crystal & symmetry & case & method & result \\
\hline
Hg$_2$Cd$_5$S$_7$ (mercury cadmium sulfide) & I$\bar{4}$m2 & - & HSE & bulk elastic modulus 59 GPa \\
LiAgBa$_2$Te$_2$F$_2$ & P$\bar{4}$m2 & - & HSE & calculated band-gap energy 2.91 eV \\
LuPb & I41/amd & - & GGA-PBEsol & volume per atom 25.7 Å3/atom \\
Nb-Au compound Nb$_4$Au & Fmmm & [001] axis strained uniaxially by -2.4% & r²SCAN & maximum distance from Au to its first-shell neighbors 3.472 angstrom; average transverse strain 1.022 % \\